Simulation summary

## Ta7V (space group Pmmm), +1.6% biaxial strain in the (100) plane
DFT-LDA results
mean density of states in a window of roughly ±0.2 eV centred on E_F: 1.438 states/eV per atom

## TaOsAgO6 (space group P312), +2% biaxial strain in the (0001) plane, other dimensions held
DFT (PBEsol) results
mean density of states in a window of roughly ±0.2 eV centred on E_F: 0.463 states/eV per atom
spin polarisation of the electronic states near the Fermi level: 32.16 %
maximum atom-resolved spin moment: 1.208 μ_B
E_strained − E_unstrained: 8.449 meV atom⁻¹
half-trace of the in-plane stress tensor (compression negative): 5.792 GPa

## WAl3 (space group I4/mmm)
HSE06 hybrid DFT results
mean density of states in a window of roughly ±0.2 eV centred on E_F: 0.498 states/eV per atom
average Fermi velocity: 5.781 10⁵ m/s

## Pt3Sn (space group Fm-3m)
HSE06 hybrid DFT results
mean density of states in a window of roughly ±0.2 eV centred on E_F: 0.333 states/eV per atom
average Fermi velocity: 10.51 10⁵ m/s

## FeAl6Ge2 (space group P-62m)
optPBE-vdW results
mean density of states in a window of roughly ±0.2 eV centred on E_F: 0.300 states/eV per atom

## V4TiC5 (space group R-3m), +2% biaxial strain parallel to (0001), zero out-of-plane strain
DFT (PBEsol) results
mean density of states in a window of roughly ±0.2 eV centred on E_F: 0.423 states/eV per atom
E_strained − E_unstrained: 16.34 meV atom⁻¹
half-trace of the in-plane stress tensor (compression negative): 13.97 GPa

## Ti2Mn2Ir2GaAl (space group P-4m2)
DFT-LDA results
mean density of states in a window of roughly ±0.2 eV centred on E_F: 0.836 states/eV per atom
spin polarisation of the electronic states near the Fermi level: -80.94 %
G_VRH: 110.8 GPa
VRH-averaged elastic modulus E: 287.9 GPa
c11: 398.8 GPa
c12: 136.3 GPa

## RhNiAgIn3 (space group Amm2), (001) plane strained biaxially by -2%
DFT (PBEsol) results
mean density of states in a window of roughly ±0.2 eV centred on E_F: 0.412 states/eV per atom
half-trace of the in-plane stress tensor (compression negative): -4.316 GPa